Ta (Im-3m), free-standing 1.06 nm diameter [100] nanowire, 16 atoms per repeat, 300 K, current along the wire
functional: PBEsol + non-self-consistent spin-orbit coupling on rescaled r²SCAN geometries
remark: not checked against measurements; run without spin, though it may be magnetic
Sharvin conductance: 12.6 G₀
ballistic conductance per unit cross-sectional area: 1.13 ×10¹⁵ S/m²
ballistic conductance per area normalized to the bulk value: 0.605
ratio of electrical conductivity to that of the bulk for a common constant relaxation time: 0.414

the reaction Ta(C2H5)(CH3)3Cl* → Ta(CH3)3Cl* + C2H5* on Al-terminated Al3Ta(110)
functional: rev-vdW-DF2
remark: this method missed its lab check
intrinsic activation energy of the surface step, from the adsorbed reactant: 0.35 eV

the gas-phase dissociative electron attachment e⁻ + InCl2(OSiMe3) → InCl2⁻ + OSiMe3
functional: ωB97M-V//ωB97X-D3(BJ)
remark: not checked against measurements
thermodynamic threshold energy at 0 K: 0.39 eV

TiN(111), with a full layer of O in the places of the next N, and H on one O in three versus methylated amorphous SiO2 (a model of SiOCH), with 2.8 Si-CH3 and 1.4 OH per nm², initial uptake of bis(ethylcyclopentadienyl)ruthenium with no inhibitor, precursor at 10 Pa
functional: transition-state theory on r²SCAN+rVV10 (no better than guessing on published processes)
remark: this method missed its lab check on sticking probabilities; first steps on ideal surfaces, not a film's selectivity; one patch of a glass that a learned potential made; the slab may have a lower form; this approach missed its lab check on selectivity; uptake on SiOCH may be too high; uptake on oxidised TiN is rough
log10 of the uptake rate ratio, surface-oxidized TiN versus SiOCH, 250 °C: 4.3
log10 of the uptake rate ratio, surface-oxidized TiN versus SiOCH, 350 °C: 2.8

ring-opening step cyclo[C(CHC)CHCHCHCH]* -> CHCHCHC(CH)CHC* on the Ru(0001) surface
functional: rev-vdW-DF2
remark: not checked against measurements
reaction energy at infinite separation of the adsorbed species: 0.29 eV

non-crystalline SiOCN with 11 atom % H (represented by Si40O40N18C10H14), reaction Si-N + H2O → Si-OH + H-N of one molecule with one Si-N bond, at one 1.72 Å bond picked as typical, with the attacked Si bonded to 2 O and 2 N, and the leaving N to 3 Si at angles of 122° and 127° to the bond, in the product
functional: r²SCAN+rVV10
remark: the glass is a bond-switching model; the attacked bond doesn't fully break
net Bader charge of the silicon atom under attack: 3.19 e
Bader effective charge of the departing N atom: -2.01 e
net atomic charge of the molecule's O from Bader analysis: -1.41 e
partial charge (Bader) on the transferred H: 0.48 e

pair of neutral Pd and Te atoms in vacuum, lowest electronic state found, head-on collision, by centre-of-mass energy
functional: scalar-relativistic ωB97M-V
remark: not checked against measurements
r_min at 1 eV: 1.949 Å
r_min at 3 eV: 1.862 Å
r_min at 10 eV: 1.693 Å
r_min at 30 eV: 1.484 Å
r_min at 100 eV: 1.224 Å
r_min at 300 eV: 0.976 Å

clean Si0.5Ge0.5(001)-2×1, band of the bend of SiH bonded to two Ge and Si (2 modes per cell) at the reacting site after the step GeH4(g) → GeH3* + H* (at the two atoms of one dimer (bare Si and bare Si)), 2.5 nm² cell
functional: GGA-PBEsol
remark: not checked against measurements; the product may have lower forms; rough, from few k-points
integrated IR absorption intensity per cell, summed over both in-plane polarisations: 710 km/mol

Ge3 Lu5 (P63/mcm), r2SCAN structure
functional: PBEsol + Boltzmann transport with a constant mean free path
remark: the same calculation in r2SCAN missed its lab check
ordinary Hall coefficient for B ∥ a and ωcτ ≪ 1 at 295 K (RH < 0 for electrons): -5.17 ×10⁻¹⁰ m³/C
normal Hall coefficient at 295 K in a weak magnetic field parallel to c (negative for n-type conduction): -27.3 ×10⁻¹⁰ m³/C
orientationally averaged weak-field ordinary Hall coefficient at 295 K: -12.5 ×10⁻¹⁰ m³/C

an isolated pair of neutral Ti and Sn atoms, lowest electronic state found, head-on collision, by centre-of-mass energy
functional: scalar-relativistic ωB97M-V
remark: not checked against measurements
r_min at 1 eV: 2.089 Å
r_min at 3 eV: 1.936 Å
r_min at 10 eV: 1.682 Å
r_min at 30 eV: 1.419 Å
r_min at 100 eV: 1.119 Å
r_min at 300 eV: 0.846 Å

the gas-phase dissociative ionization e⁻ + InCl2(NC4H8) → InCl(NC4H8) + Cl⁺ + 2 e⁻, ligand: pyrrolidino
functional: PBE0-D3(BJ)//ωB97X-D3(BJ)
remark: not checked against measurements
thermodynamic threshold energy at 0 K: 16.48 eV

Si dangling bond (backed by three O) with added OH near the interface of nitrided SiO2 on Si(001), 5.9 Å into the amorphous SiO2 from interface 1
functional: HISS
remark: one site in one model; the site was built around H, so may be tight; a lower structure may be missing; not checked against measurements
E_bind (>0 = bound) relative to free OH•, charge 0 before and after: 5.69 eV
binding energy (positive if bound) relative to a free OH radical (Fermi level at the VBM of Si): 5.31 eV
binding energy (positive if bound) relative to a free OH radical (Fermi level at mid-gap of Si): 5.69 eV
binding energy (positive if bound) relative to a free OH radical (Fermi level at the CBM of Si): 5.69 eV

monoclinic ZrO2 (P21/c), Zr self-interstitial (Zr_i), charge +1, spin 1/2, about C1 symmetry, nucleus: Zr with 7 O at 2.06 to 2.33 Å and 1 Zr at 2.57 Å, 2.57 Å from the atom with the most spin
functional: HSE
remark: hardly checked against measurements for such a metal; much of the isotropic part may be the PAW potential's error; the isotropic part is numerically unsure by about 3 MHz; the orbital term is left out, and may be large; the isotropic part lacks core polarization
isotropic ⁹¹Zr HFCC: 8.51 MHz

the gas-phase dissociative electron attachment e⁻ + MoMeCl5 → MoMeCl4 + Cl⁻
functional: r²SCAN-D4//ωB97X-D3(BJ)
remark: not checked against measurements
thermodynamic threshold energy at 0 K: -2.01 eV

amorphous SiO2 slab carrying 4.1 F atoms per nm² of surface, etch step (*O)SiF3 + H2O(g) → *OH + SiF3(OH)(g) (H2O breaking the last Si-O back bond; once the site has reacted with 1 HF), at the Si that starts bonded to F at 1.56, F at 1.57, F at 1.57 and O at 1.61 Å, whose 1.61 Å bond breaks, 1.45 nm² cell
functional: transition-state theory on RPBE//r²SCAN+rVV10
remark: r2SCAN+rVV10 missed its lab check on barriers; one patch of a glass that a learned potential made; one site of one small amorphous model; the surface is metastable, as it has a lower form
common logarithm of the rate in s⁻¹ per empty site for crossing the barrier from the gas at 1 Torr and 25 °C: -15.6
common logarithm of the rate in s⁻¹ per empty site for crossing the barrier from the gas at 1 Torr and 250 °C: -8.1
common logarithm of the rate in s⁻¹ per empty site for crossing the barrier from the gas at 1 Torr and 600 °C: -3.9

wurtzite Al0.75Sc0.25N with B on 8.33% of the cation sites, (0001) film at 0% biaxial strain, one quasi-random Al32Sc12B4N48 cell
functional: r²SCAN+rVV10
mean Born effective charge of Al, ⊥ c: 2.62 e
average Born effective charge of Al along the c axis: 2.76 e
mean Born effective charge of B, ⊥ c: 2.18 e
average Born effective charge of B along the c axis: 2.66 e
mean Born effective charge of Sc, ⊥ c: 3.05 e
average Born effective charge of Sc along the c axis: 3.25 e